DFT results

Compound  Symmetry  System  Method  Result
MoNi6Si  Fm-3m  -  r2SCAN  formation energy per atom -0.11 eV/atom
TaSbO₅(010) surface  Cc  -  r2SCAN  specific surface energy 1.35 J/m²
Ge₂SiO₆  P2₁/c  -  r2SCAN  net magnetization 0.00 μ_B/atom
LiMg2CdAlS5  C2  (101) surface  r2SCAN+rVV10  specific surface energy 0.74 J/m²